At the r2SCAN+rVV10 level, DyS2 (P2_1/c) shows an atomic volume of 19.8 Å3/atom. At the DFT (r2SCAN) level, Hf3W2Si3B (P63/mcm) shows an atomic volume of 15.1 Å3/atom. At the r2SCAN+U level, LuCrO3 (Pnma) shows a K0 of 214 GPa. At the hybrid DFT (HSE06) level, CuPSe2TeTl (P2_1/c) shows a computed band gap of 2.20 eV. According to Ziman's formula (on r2SCAN's electron-phonon coupling, with PBEsol's spin-orbit correction), B19 IrMo (Pmma) (spin-orbit: if heavy) has a d ln ρe-ph/dT at T = 300 K (r2SCAN, SOC-corrected where applicable) of 0.371 % per K. At the DFT (r2SCAN) level, Ni3Ga2Al (P212121) shows a formation energy of -0.47 eV/atom. At the DFT (r2SCAN) level, HfS3Sr (R-3) shows a computed band gap of 2.80 eV. According to r2SCAN+U, columbite-type MnO6V2 has a K0 of 135 GPa. At the HSE06, on the structure from r2SCAN+U level, Bi2FeGaO6 (Pc) shows an ion-clamped dielectric constant of 5.74. At the DFT (r2SCAN) level, AlGe5Pa2 (P4/mmm) shows a formation energy of -0.41 eV/atom. At the DFT (r2SCAN) level, AlAuMg (P4/nmm) shows a net magnetization of 0.00 μ_B/atom. According to r2SCAN+U, MnO12V5 (Pm) has a wavenumber of the lowest optical phonon at the Γ point of 90 1/cm. At the DFT (r2SCAN) level, Y2AgGe3 (P-6m2) shows a shear modulus μ of 33 GPa and a modulus of elasticity of 86 GPa. At the derived from AMSET without the carriers' screening of phonons (r2SCAN's bands fitted to HSE06's, with spin-orbit coupling), and from the phonons' Boltzmann equation (r2SCAN+U+rVV10) level, CuTeCl5 (C2) (temperature: 300) shows a peak n-type ZT at 300 K with the calculated lattice thermal conductivity of 0.27. At the Boltzmann transport at a constant relaxation time (r2SCAN's bands fitted to HSE06's, with spin-orbit coupling) level, AgGa3Sb2Te2 (P-4m2) (temperature: 900, bands: hse06, doping: 19) shows a Seebeck coefficient at 900 K and a hole concentration of 10¹⁹ cm⁻³ in the constant relaxation time approximation of 325 μV/K, a transport effective mass at a hole density of 10¹⁹ cm⁻³ and 900 K of 0.53 mₑ, a hole Fermi-surface complexity factor (carrier density 10¹⁹ cm⁻³, T = 900 K) of 1.4, a peak thermoelectric power factor (PF) for holes at 900 K with a constant relaxation time of 10 fs of 26.5 μW/(cm K²), a doping-optimized p-type power factor along the most favorable axis at 900 K for a 10 fs scattering time of 40.8 μW/(cm K²) and a p-type PF_best/PF_worst at 900 K and the optimal doping for the best axis of 32.1. According to rev-vdW-DF2, Ta6Te5 (Cmcm) has a net magnetization of 0.00 μ_B/atom. At the DFT (r2SCAN) level, zircon-type O4TbV (remark: 4f moments left out) shows a net magnetization of 0.00 μ_B/atom. According to DFT (r2SCAN), AuInO2 (R-3m) has a formation energy of -1.17 eV/atom. According to Boltzmann equation in the hybrid HSE06+D3, Hf3Ni3ScTe8Tl (P3m1) (remark: relaxed again to a c axis 8% shorter than its try's) has an off-diagonal share of the lattice thermal conductivity at 300 K in an HSE06 BTE calculation of 2.05 % and a HSE06-BTE average phonon linewidth normalized by frequency at 300 K of 1.61 %. According to DFT (r2SCAN), the BCoNi(1 0 1) surface (Fmmm) has a work function φ of 4.72 eV. At the DFT (r2SCAN) level, Li5Cu2Al2 (P-3m1) shows a mass per unit volume of 2.79 g/cm³, a formation energy ΔEcp relative to the most competing phases of 24 meV per atom, a cohesive energy of 2.67 eV/atom and a DOS at the Fermi level of 0.32 per eV per atom. According to DFT (r2SCAN), CO5Y2 (Cmcm) (temperature: 300) has a maximum directional lattice thermal conductivity at 300 K from the Boltzmann transport equation with r2SCAN of 3.83 W/m-K, a mean κ_lat at 300 K with no phonon–isotope scattering (r2SCAN phonon BTE) of 3.53 W/m-K, a four-phonon contribution to the total scattering rate of heat-carrying phonons at 300 K (BTE, r2SCAN) of 13.4 %, a phonon mean free path at which the normalized cumulative κL reaches 0.5 (BTE with r2SCAN, T = 300 K) of 17.9 nm, a BTE-calculated LTC along the a axis at 300 K using r2SCAN of 3.64 W/m-K and a phonon thermal conductivity along b at 300 K from r²SCAN Boltzmann transport calculations of 3.08 W/m-K. According to r2SCAN+U (U by linear response), CuNbO3F (P-1) (element: Cu) has an Eg (r2SCAN+U, own U, V = 0) of 4.11 eV. At the hybrid DFT (HSE06) level, ordered Cd0.5Zn0.5SiAs2 (I-4) shows a computed band gap of 1.77 eV.